formula  space group  system  theory  result  experimental value
RuAgCu2  P4/mmm, No. 123  -  GGA-PBEsol  density 10.53 g/cm^3; average nearest-neighbor distance ⟨d_NN⟩ 2.602 Å; unit cell dimension a 4.497 Å; unit-cell parameter c 2.620 Å; average Ru-site bond length (12 nearest neighbors) 2.701 Å  -
antifluorite Mg2Si  -  +3% [001] uniaxial strain  GGA-PBEsol  density 1.977 g/cm^3; average nearest-neighbor distance ⟨d_NN⟩ 2.756 Å; shortest center-to-vertex distance in the Mg coordination polyhedron 2.756 Å; longest Mg bond length in the first coordination shell 2.756 Å; ⟨ε_⊥⟩ -0.474 %  unstrained Mg2Si (cubic, Fm-3m): density 1.94 g/cm³ (298 K)
CuAu-ordered In0.5Ga0.5Sb  -  -  GGA-PBEsol  density 5.633 g/cm^3; average nearest-neighbor distance ⟨d_NN⟩ 2.706 Å; average distance from Ga to its 4 nearest neighbors 2.675 Å; average distance from In to its 4 nearest neighbors 2.801 Å  -
MgZn2Te3  I-4m2, No. 119  -  GGA-PBEsol  density 5.010 g/cm^3; average nearest-neighbor distance ⟨d_NN⟩ 2.663 Å; unit cell dimension a 4.368 Å; unit-cell parameter c 18.68 Å; average Zn-site bond length (4 nearest neighbors) 2.642 Å  -